First-principles data

LDA predicts that CSe$_2$ (No. 164) has a density of electronic states g(E) within roughly 0.2 eV on either side of the Fermi level of 0.543 states/eV per atom, an average Fermi velocity of 6.454 10⁵ m/s and an energy relative to the Cmce phase of 457.4 meV/atom.

LAK predicts that SrLaPSe (No. 160) has a mean atomic volume of 30.4 A^3/atom.

r²SCAN gives Ta3Mo5 (Imm2) (at 2 GPa) a unit-cell edge length a of 3.192 Å, a lattice parameter b of 4.506 Å, a unit-cell edge length c of 18.09 Å, a crystal density of 13.05 g/cc, a mean nearest-neighbour distance of 2.728 Å and a min. Ta–1NN distance of 2.713 Å.

r²SCAN gives Mg$_2$Cd$_5$Se$_7$ (No. 160) a crystal density of 4.908 g/cc, a mean nearest-neighbour distance of 2.619 Å, a unit-cell edge length a of 4.302 Å, a unit-cell edge length c of 73.68 Å and an avg. NN distance at the Se site (4 neighbors) of 2.634 Å.

PET-OMat-S (machine-learned potential) gives In$_2$Al$_6$As$_7$Sb (No. 156) a bulk modulus B$_0$ of 57 GPa.

HSE predicts that K4NiPdSe4 (C2/m) has an E$_{form}$ of -1.03 eV per atom.

HSE predicts that Pb$_2$Zr$_3$O$_8$ (No. 12) has a computed E$_{gap}$ of 4.45 eV.

vdW-DF-C09 predicts that ordered Hf$_{0.5}$Zr$_{0.5}$B (No. 123) (on the lattice of HfZrC2) has a computed E$_{gap}$ of 0.00 eV.

HSE predicts that BaScCuSe$_3$ (No. 63) (-1.5% uniaxial strain along [100]) has a computed lowest direct band-gap energy E$_{dir}$ of 1.691 eV.

GGA-PBEsol predicts that N6RuTiZr4 (Amm2, no. 38) has a computed E$_{gap}$ of 0.00 eV.

r²SCAN gives BaNiSn$_2$ (No. 63) a mean atomic volume of 26.2 A^3/atom.

GGA-PBEsol predicts that Cd$_2$Zn$_4$S$_5$Te (No. 143) (-3% biaxial strain in the (0001) plane) has a mean atomic volume of 21.4 A^3/atom.

r²SCAN gives La$_3$Ni$_2$S$_6$ (No. 139) (+2.4% biaxial strain in the (001) plane) a unit-cell edge length a of 4.750 Å, a unit-cell edge length c of 22.14 Å, a crystal density of 4.830 g/cc, a mean nearest-neighbour distance of 2.607 Å, a min. Ni–1NN distance of 2.402 Å and a maximum first-shell bond length around nickel of 2.402 Å.

GGA-PBEsol gives TaNbAs2 (Imm2) a lowest optical-branch frequency at the BZ center (negative for an imaginary mode) of 133.9 cm⁻¹.

PET-OMat-S (machine-learned potential) predicts that Ag$_2$Zn$_3$Al$_3$ (No. 155) has a bulk modulus B$_0$ of 77 GPa.

WC gives PtNiGe2 (Pm) a density of electronic states g(E) within roughly 0.4 eV on either side of the Fermi level of 0.323 states/eV per atom.

PET-OMat-S (machine-learned potential) predicts that an atomically thin sheet of TiSn$_2$Se$_6$ (+2% biaxial strain in its plane) has a total energy per atom referenced to zero strain of 6.702 meV/atom and a mean in-plane 2D stress (positive = tensile) of 1.226 N/m.

LDA gives Cu$_4$ZnCdGe$_2$S$_2$Se$_6$ (No. 8) a computed E$_{gap}$ of 0.00 eV.

r²SCAN gives Ag$_2$HgGeS$_4$ (No. 31) (on the lattice of Ag2HgGeSe4) a median optical transition energy of 4.212 eV.

LDA predicts that NiAgGa$_4$ (No. 123) (-2% uniaxial strain along [001]) has a computed E$_{gap}$ of 0.00 eV.

r2SCAN+SOC gives MgAgZn$_2$S$_4$ (No. 40) a density of electronic states g(E) within roughly 0.4 eV on either side of the Fermi level of 0.383 states/eV per atom.

GGA-PBEsol predicts that MgPbSn$_2$Te$_4$ (No. 74) (Imma order with 62% unlike pairs) has an E$_{form}$ of -0.42 eV per atom.

HSE gives MoSi$_3$C$_4$ (No. 42) (Aem2 order) a net spin moment of 0.25 μB/atom.

HSE06+D3(BJ) gives NbS$_2$ (No. 160) a density of electronic states g(E) within roughly 0.2 eV on either side of the Fermi level of 0.454 states/eV per atom.

HSE06+D3 gives ZrSn2S4Se2 (C2/m) (+3% biaxial strain in the (001) plane, other dimensions held) a computed lowest direct band-gap energy E$_{dir}$ of 1.174 eV, a total energy per atom referenced to zero strain of 18.74 meV/atom and a mean in-plane normal stress in the tension-positive convention of 3.862 GPa.

GGA-PBEsol predicts that Ge2SnC2 (Ima2) has a mean atomic volume of 16.1 A^3/atom.

r2SCAN-L gives U$_2$N$_2$S (No. 164) (remark: doubtful) a mean atomic volume of 17.1 A^3/atom.

rev-vdW-DF2 gives PdGa2F8 (C2/m) (at 1 GPa) a mean atomic volume of 11.8 A^3/atom.

r2SCAN+rVV10 predicts that W2V2STe7 (P3m1) (-1% biaxial strain in the (0001) plane) has a lattice strain Δd/d$_0$ of the (0001) planes of 0.517 %.

r²SCAN gives HfZr$_2$PdNi$_3$Sb$_4$ (No. 6) (+0.8% biaxial strain in the (001) plane) a density of electronic states g(E) within roughly 0.4 eV on either side of the Fermi level of 0.445 states/eV per atom, a total energy per atom referenced to zero strain of 1.168 meV/atom and a mean in-plane normal stress in the tension-positive convention of 1.232 GPa.

HSE12 predicts that Lu$_3$ScGe$_4$ (No. 8) (-2% biaxial strain in the (010) plane) has a computed E$_{gap}$ of 0.00 eV.

CHGNet 0.3.0 (machine-learned potential) predicts that ordered Ga$_{0.25}$Al$_{0.75}$As (No. 160) (-2% biaxial strain in the (0001) plane) has a mean atomic volume of 23.3 A^3/atom.